1. Ti5Ni7 (P-3m1): PBEsol near-Fermi-level density of states (DOS, window half-width ≈ 0.4 eV) 1.248 states/eV per atom, arithmetic mean of the Voigt and Reuss shear moduli 79.16 GPa, VRH Young's modulus 208.4 GPa, single-crystal elastic constant C11 325.8 GPa, single-crystal elastic constant C12 121.0 GPa, single-crystal elastic constant C13 123.6 GPa
2. La2Au3AgAl4 (P-4m2): r2SCAN near-Fermi-level density of states (DOS, window half-width ≈ 0.4 eV) 0.500 states/eV per atom
3. ordered Ga2Se0.5S0.5Te2 (Cm): HSE06 formation energy -0.5 eV atom⁻¹
4. Zr3IrRhNiAl3 (P3): r²SCAN+SOC near-Fermi-level density of states (DOS, window half-width ≈ 0.4 eV) 0.489 states/eV per atom
5. Sc4Bi2O (I4/mmm), (100)-oriented surface, 4.3 Å thick film: LDA work function Φ 3.7 eV
6. RuCu, (11-20) film, about 8 Å thick, with Co for the outermost Ru: r2SCAN total magnetic moment per atom 0.7 μB/atom
7. CrHfCN (P3m1), neutral Hf-on-Cr antisite (site 1 of 3), 48-atom cell: MS-PBEl near-Fermi-level density of states (DOS, window half-width ≈ 0.4 eV) 0.196 states/eV per atom, DOS spin polarization near EF 25.22 %, total spin moment ms of the cell 29.47 Bohr magnetons, max. atomic spin moment ms 2.716 Bohr magnetons
8. Fr2ZnTe2 (C2/c), neutral Te monovacancy (V_Te), 30-atom supercell, elemental reference states: LDA (remark: doubtful: it includes the strain energy of another functional's geometry) formation enthalpy 2.9 eV
9. Nb2Co3Cu (Ama2): PBEsol (remark: without LO-TO splitting) highest optical phonon frequency at Γ 382 cm⁻¹
10. ordered Mg0.4Zn0.6S0.8Se0.2 (Imm2): PBEsol CBM effective mass 0.18 m_e
11. TaPdTe5 (Cmcm): r²SCAN+D3(BJ) formation energy -0.4 eV atom⁻¹
12. ordered In0.5Ga0.5As0.5Sb0.5 (Cm), (010)-oriented surface, 10.8 Å thick film: HSE06 valence band maximum below the vacuum level 5.1 eV
13. Li2TeCl6 (P-31m), 2D sheet, 1L: r²SCAN+D3(BJ) directionally averaged hole effective mass (harmonic mean) 2.909 m_e
14. LaGa2Al4 (Cmmm), (100)-oriented surface, 6.3 Å thick film: HSE06 (remark: doubtful: it includes the strain energy of another functional's geometry) E_surf 0.9 J/m^2
15. ScPtAu (I4mm): HSE06 near-Fermi-level density of states (DOS, window half-width ≈ 0.4 eV) 0.385 states/eV per atom
16. Sr2CaGa2P4 (P1): PBEsol directionally averaged hole effective mass (harmonic mean) 0.299 m_e, enthalpy of mixing ΔH_mix from the C2/c end members Sr3Ga2P4 and Ca3Ga2P4 0.772 meV per atom
17. MnCo2Sn (Fm-3m): HSE06 near-Fermi-level density of states (DOS, window half-width ≈ 0.4 eV) 0.533 states/eV per atom, DOS spin polarization near EF -58.07 %, max. atomic spin moment ms 4.102 Bohr magnetons [expt.: ordered moment = 3.6 μB (L2_1, for Mn)]
18. minium (lead tetroxide), Al atom occupying a Pb lattice site (Al_Pb) (3-fold site), site fraction 1/12: r2SCAN substitutional energy -3.0 eV
19. HgTeSe2 (C2/m), 2D sheet, 1L: LDA electron affinity 4.1 eV
20. NbMo2Si6 (C222), neutral Si monovacancy (V_Si) (next to 4 Mo, 1 Nb and 5 Si), cell size N_atoms = 36: HSE06 near-Fermi-level density of states (DOS, window half-width ≈ 0.4 eV) 0.277 states/eV per atom
21. Pd5Au4Ag2 (P-1), (010)-oriented surface, 14.5 Å thick film: r2SCAN average distance from each atom to its closest neighbor 2.777 angstrom, height difference between the highest and lowest nuclei in the film 13.78 angstrom, shortest interatomic distance 2.698 angstrom
22. Ba5As2 (P-1), neutral Ba monovacancy (V_Ba) (3-fold site), cell size N_atoms = 28: LDA near-Fermi-level density of states (DOS, window half-width ≈ 0.4 eV) 0.847 states/eV per atom
23. HfTa3C2 (P6_3/mmc), neutral H interstitial (H_i), cell size N_atoms = 48: PBEsol near-Fermi-level density of states (DOS, window half-width ≈ 0.4 eV) 0.550 states/eV per atom
24. Hf5Te8 (C2/m): OFR2 near-Fermi-level density of states (DOS, window half-width ≈ 0.4 eV) 0.483 states/eV per atom